Simulation summary

At the DFT (PBEsol) level, orthorhombic Co₄HfSc₃ (Pmmm, no. 47) (ε_biax = -0.75% in the (001) plane) shows a DOS within ~0.2 eV of E_F of 0.535 states/eV per atom, a spin polarization near E_F of 30.06 %, a largest local spin magnetic moment μ_spin of 0.469 μB, an E(ε) − E(0) of 1.452 meV per atom and an average in-plane stress (σ_xx + σ_yy)/2 (tensile > 0) of -1.780 GPa. At the rMS-RPBEl level, tetragonal Al₅RuTi (P4/mmm, no. 123) shows a DOS within ~0.2 eV of E_F of 0.406 states/eV per atom. At the vdW-DF2 level, cubic Ti₇Ir (Fm-3m, no. 225) (remark: doubtful: the average over energy may be far from the value at the Fermi level itself, and can even change the other way) shows a DOS within ~0.2 eV of E_F of 1.827 states/eV per atom. According to DFT (PBEsol), rhombohedral Cd₄SnSe₂Te₃ (R3m, no. 160) (fixed SnGe₄Se₂Te₃ cell) (remark: doubtful) has a DOS within ~0.2 eV of E_F of 0.142 states/eV per atom. According to HSEsol, orthorhombic CoTaSc₂ (Imm2, no. 44) ((010) in-plane biaxial strain of +2%, no out-of-plane cell relaxation) has a DOS within ~0.2 eV of E_F of 0.455 states/eV per atom, an average v_F of 4.521 10⁵ m/s, an E(ε) − E(0) of 12.67 meV per atom and an average in-plane stress (σ_xx + σ_yy)/2 (tensile > 0) of 5.513 GPa. At the DFT (r2SCAN) level, NbO (P4/nmm) (on the lattice of VO) shows a DOS within ~0.2 eV of E_F of 0.334 states/eV per atom and an average v_F of 7.351 10⁵ m/s. At the TPSS level, rhombohedral Pb₂Se₃ (R-3c, no. 167) (ε_biax = +1% in the (0001) plane) shows a DOS within ~0.2 eV of E_F of 0.843 states/eV per atom. According to DFT (r2SCAN), orthorhombic Ag₅Ti (Cmmm, no. 65) (fixed MnAg₅ cell) (remark: doubtful) has a DOS within ~0.2 eV of E_F of 0.535 states/eV per atom and a spin polarization near E_F of 21.55 %. According to DFT (PBEsol), monoclinic AuAgLa₄Ge₄ (Cm, no. 8) has a DOS within ~0.2 eV of E_F of 0.713 states/eV per atom. At the DFT (LDA) level, rhombohedral Al₃NiW₂ (R-3m, no. 166) shows a DOS within ~0.2 eV of E_F of 0.426 states/eV per atom. According to DFT (LDA), tetragonal Li₈Ni (I4/mmm, no. 139) has a DOS within ~0.2 eV of E_F of 0.454 states/eV per atom. At the DFT (PBEsol) level, MnNi3Se2S2 (Cmm2) shows a DOS within ~0.2 eV of E_F of 0.540 states/eV per atom. At the rVV10 level, tetragonal PtVTi₂N (P4/mmm, no. 123) (ε_biax = -1.5% in the (110) plane) shows a DOS within ~0.2 eV of E_F of 0.705 states/eV per atom, an E(ε) − E(0) of 7.988 meV per atom and an average in-plane stress (σ_xx + σ_yy)/2 (tensile > 0) of -6.340 GPa. According to SCAN, orthorhombic MoAs₂ (Cmc2₁, no. 36) (under 12 GPa) has a DOS within ~0.2 eV of E_F of 0.146 states/eV per atom. According to r²SCAN+D3(BJ), monoclinic Mo₃Ti₄ (Cm, no. 8) (under 10 GPa) has a DOS within ~0.2 eV of E_F of 1.049 states/eV per atom. According to DFT (PBEsol), orthorhombic AlSc₅ZrAs₂ (Amm2, no. 38) has a DOS within ~0.2 eV of E_F of 1.298 states/eV per atom. According to LAK, orthorhombic Ti₃TaC₂Ge₂ (Pmm2, no. 25) (remark: doubtful: the average over energy may be far from the value at the Fermi level itself, and can even change the other way) has a DOS within ~0.2 eV of E_F of 0.540 states/eV per atom. At the r²SCAN+rVV10 level, tetragonal Au₅Co (P4/mmm, no. 123) (ε_biax = +0.75% in the (001) plane) shows a DOS within ~0.2 eV of E_F of 0.355 states/eV per atom, a spin polarization near E_F of -29.29 %, a largest local spin magnetic moment μ_spin of 2.114 μB, an E(ε) − E(0) of 0.791 meV per atom and an average in-plane stress (σ_xx + σ_yy)/2 (tensile > 0) of 1.118 GPa. At the DFT (PBEsol) level, orthorhombic NbTi₃ (Pmmn, no. 59) shows a DOS within ~0.2 eV of E_F of 1.288 states/eV per atom. At the DFT (PBEsol) level, trigonal Eu₂O₃ (P-3m1, no. 164) (fixed Lu₂O₃ cell) shows a DOS within ~0.2 eV of E_F of 1.552 states/eV per atom, a spin polarization near E_F of 100 % and a largest local spin magnetic moment μ_spin of 6.012 μB. At the optB88-vdW level, trigonal In₃CuAg₄ (P3m1, no. 156) (ε_biax = +0.8% in the (11-20) plane) shows a DOS within ~0.2 eV of E_F of 0.286 states/eV per atom. According to DFT (PBEsol), tetragonal VLaGeN (P4/nmm, no. 129) (fixed LaNiGeN cell) has a DOS within ~0.2 eV of E_F of 0.530 states/eV per atom. At the DFT (PBEsol) level, orthorhombic MoV₂Ge (Ama2, no. 40) shows a DOS within ~0.2 eV of E_F of 0.678 states/eV per atom. At the rVV10 level, rhombohedral Pd₂Se₃ (R-3m, no. 166) shows a DOS within ~0.2 eV of E_F of 0.578 states/eV per atom.